First-principles data

[Boltzmann equation in the hybrid HSE06] titanium vanadium oxide (Ti2VO4) (Cmmm, #65), temperature: 300 (remark: without scattering by spins): mean lattice thermal conductivity in HSE06 at 300 K = 22.49 W/(m K), lattice thermal conductivity in its worst direction at 300 K by the Boltzmann equation in HSE06 = 17.83 W/(m K), ratio of the best direction's lattice thermal conductivity to the worst's at 300 K by the Boltzmann equation in HSE06 = 1.50
[r2SCANh] AlZnSbTe (R3m, #160): electronic permittivity = 8.56, lowest optical vibration at Γ = 49 cm⁻¹, highest vibration at Γ, with the longitudinal shift = 338 cm⁻¹
[B3LYP] barium hafnium oxide (Ba3Hf2O7) (I4/mmm, #139): static dielectric constant = 33.3
[r²SCAN] CsSrBr3 (Pnma): density = 3.72 g/cm³, energy above competing phases = -1 meV/atom, cohesive energy = 3.59 eV/atom
[r²SCAN] strontium iridium oxide (Sr2IrO5) (Pnma, #62): bulk modulus = 100 GPa
[r²SCAN] TiO2 (P21/m): net magnetic moment = 0.00 μB per atom
[phonons alone in r2SCAN, at 300 K] CoLaSiN (P4/nmm, #129): mean free path of electrons at 300 K in r2SCAN, with any correction for spin-orbit coupling = 5.7 nm, phonon-limited resistivity at 300 K = 36.54 μΩ cm
[r²SCAN] FeB-type HfSi (Pnma), (211) surface: surface energy = 1.86 J/m²